First-principles data

## CoPdPt2 [R3m]
r²SCAN results
magnetic moment on the cobalt atom: 2.29 μB
magnetic moment on the palladium atom: 0.33 μB

## PbFe₂PaO₈ [I4̄m2]
r²SCAN+U results
magnetic moment on the protactinium atom: -0.04 μB

## BiSnIrO₆ [P3̄1c]
r²SCAN results
magnetic moment on the iridium atom: 0.79 μB
magnetic moment on the oxygen atom: 0.13 μB

## Mg₂NiAg [P4/mmm]
r²SCAN results
magnetic moment on the nickel atom: 0.29 μB